We ran HSE06 hybrid DFT on Hf2S3Se3Ti in Cm ((001) biaxial strain, ε = +0.75%) and found that its calculated min. direct gap is 1.047 eV.

We ran LAK on NTiW in Pmn21 (remark: doubtful: it includes the strain energy of another functional's geometry) and found that its E_f is -0.79 eV/atom.

We ran DFT (PBE) on Mn3NZn in Pm-3m and found that its magnetization M is 0.76 μB per atom.

When Bi2Ga2InP in I-4m2 is calculated with DFT (PBE) (remark: doubtful: it includes the strain energy of another functional's geometry), the E_f is -0.01 eV/atom.

We ran DFT-LDA on AlAsBN in Pmm2 (at 12 GPa) and found that its calculated band-gap energy is 0.00 eV.

When AlAsIn3P3 in Aem2 (+0.5% strain applied along the [010] axis) is calculated with DFT (PBEsol), the CBM effective mass is 0.07 m_e.

We ran SevenNet-l3i5 (machine-learned potential) on Co3Ni3Pt2 in P4mm (remark: without LO-TO splitting) and found that its highest phonon wavenumber at q = 0 (without LO–TO splitting) is 270 1/cm.

When FeO4Ta in P21/c (+2.4% strain applied along the [100] axis) is calculated with DFT (PBE), the a-axis lattice constant is 5.755 angstrom, the b is 4.693 angstrom, the lattice parameter c is 5.658 angstrom, the density is 7.248 g cm⁻³, the mean NN distance is 1.996 angstrom and the shortest Fe–neighbor distance in the first coordination shell is 2.023 angstrom.